[SevenNet-0 (machine-learned potential)] AsLaS4 (space group I4_1/a, #88): volume = 23.7 Å³/atom
[PET-MAD-S 1.6 (machine-learned potential)] CaMgRb2Sb2 (space group P-4m2, #115): volume = 37.2 Å³/atom
[MACE-MPA-0 (machine-learned potential)] Ti3IrCo2 (space group P-3m1), +1% uniaxial strain along [1-100]: volume = 14.0 Å³/atom
[PBEsol] AgIn3NiRh (space group Amm2, #38), +2% biaxial strain in the (001) plane: volume = 17.1 Å³/atom